Calculated properties

Rb$_{2}$CdF$_{4}$ (I4/mmm) ((001) plane strained biaxially by -0.8%) was studied in r²SCAN+D3(BJ)-ATM, where its static permittivity equals 9.3.
Within SevenNet-l3i5 (machine-learned potential), VSiO$_{2}$ (R$\bar{3}$m) is found to have an elastic constant C44 of 74.27 GPa, a Poisson's ratio (Hill average) of 0.308, a longitudinal speed of sound in a polycrystal of 10.73 km/s, a transverse speed of sound in a polycrystal of 5.654 km/s and an elastic Debye temperature of 879.6 K.
WPt$_{2}$Ni (I4/mmm) (same cell size and shape as WRu$_{2}$Ni) was studied in OFR2, where its calculated band gap equals 0.00 eV.
Within DFT-LDA, InAlSb$_{2}$ (Pmmn) is found to have an energy of formation of 0.00 eV per atom.
RbAg$_{2}$H$_{3}$ (Immm) was studied in r²SCAN+D4, where its volume equals 14.8 Å³ per atom.
FrKI$_{2}$ (R$\bar{3}$m) ((0001) plane strained biaxially by -3%) was studied in r²SCAN+rVV10, where its calculated smallest direct gap equals 4.025 eV.
Within HSE03, Fe$_{2}$O$_{3}$ (diiron trioxide) (R$\bar{3}$c) (remark: doubtful) is found to have a calculated band gap of 1.82 eV. As measured, it has a band gap of 2.2 eV (hematite).
MgPt$_{6}$Sn (P4/mmm) was studied in r²SCAN, where its density of states within about 0.2 eV of the Fermi level equals 0.664 states/eV per atom.
Within r²SCAN, Ca$_{2}$Pt$_{3}$Ag (R$\bar{3}$m) is found to have a resistivity times mean free path, ρλ (along c) of 16.74 10⁻¹⁶ Ω m².
Rb2SeI4 (I4/mmm) (on the lattice of K2SeI4) was studied in HSE, where its lowest optical phonon at the zone centre (negative if imaginary) equals 22.74 cm⁻¹.
tetragonal Heusler FeRh$_{2}$Sb was studied in TM, where its net moment equals 0.83 μB per atom. As measured, FeRh2Sb (phase not stated) has a saturation moment per atom of 0.7 μB (77 K, in 7 kOe).
La$_{5}$LuIn$_{2}$N$_{2}$ (I4/mmm) was studied in HSE, where its lowest optical phonon at the zone centre (negative if imaginary) equals 37.19 cm⁻¹.
Pb$_{4}$MgTeSe$_{4}$ (I4/m) (same cell size and shape as Pb$_{4}$CdTeSe$_{4}$) was studied in r²SCAN, where its mean distance to the nearest neighbour equals 2.897 Å and its mean distance from the Mg site to its 6 nearest neighbours equals 2.913 Å.
Au$_{2}$Sn (I4/mmm) was studied in r²SCAN, where its volume equals 20.1 Å³ per atom.
SrMg$_{2}$SbBi (P3m1) was studied in PBEsol+D3(BJ), where its energy of formation equals -0.69 eV per atom.
Within r²SCAN, InS (indium(II) sulfide) (Pnnm) ((100) plane strained biaxially by -1%) is found to have an energy relative to the unstrained cell of 0.977 meV/atom and a mean in-plane stress, positive in tension of -0.627 GPa.